Compound, Space group, Method, Result
rhombohedral LuScTe2, "R-3m, #166", DFT (r2SCAN), average volume per atom 27 Å³/atom
cubic MgTiRuSi, "F-43m, #216", DFT (r2SCAN), average volume per atom 14 Å³/atom
CsMg5Ge2Sb, P42/mnm, hybrid DFT (HSE06), calculated minimum vertical gap between the valence and conduction bands 0.22 eV; calculated Eg (with SOC) 0.18 eV; crystallographic density Dx 3.42 g cm⁻³; energy relative to competing phases 123 meV per atom
triclinic ZrMo8O26, "P-1, #2", rev-vdW-DF2, total magnetic moment per atom 0.0 μ_B/atom